DFT results

We ran TM on the (11-20) face of rhombohedral AgCu6 (R-3, no. 148) (10.2 Å thin film) and found that its DOS within ~0.2 eV of EF is 0.341 states/eV per atom.
We ran DFT (PBEsol) on the (110) face of tetragonal CrRh (P4/mmm, no. 123) (11.1 Å thin film) (remark: doubtful) and found that its DOS within ~0.2 eV of EF is 1.247 states/eV per atom, its spin polarization around the Fermi energy is 12.58 % and its maximum local spin moment is 2.592 μ_B.
We ran hybrid DFT (HSE06) on the (11-20) face of hexagonal ZrAuIn (P6_3mc, no. 186) (11.4 Å thin film) and found that its DOS within ~0.2 eV of EF is 0.529 states/eV per atom.
When the (001) surface of Pt3Si (Pnma) (5.5 Å film) is calculated with DFT (PBEsol), the DOS within ~0.2 eV of EF is 0.733 states/eV per atom.
We ran r2SCAN+SOC on the (001) face of tetragonal ordered Hf0.6Ti0.4N (I4/mmm, no. 139) (11.0 Å thin film) and found that its DOS within ~0.2 eV of EF is 0.430 states/eV per atom.
When the (010) surface of CrPd2Au6 (C2/m) (7.9 Å film) is calculated with DFT (r2SCAN) (remark: not the ground state), the DOS within ~0.2 eV of EF is 0.392 states/eV per atom, the spin polarization around the Fermi energy is 30.21 % and the maximum local spin moment is 4.098 μ_B.
We ran hybrid DFT (HSE06) on the (110) face of tetragonal MnRh5In4 (P4/mmm, no. 123) (8.9 Å thin film) and found that its DOS within ~0.2 eV of EF is 0.371 states/eV per atom, its spin polarization around the Fermi energy is -17.01 % and its maximum local spin moment is 4.347 μ_B.
When a thin film exposing the (0001) face of TaNi3 (film thickness ~13 Å) is calculated with hybrid DFT (HSE06), the DOS within ~0.2 eV of EF is 0.300 states/eV per atom.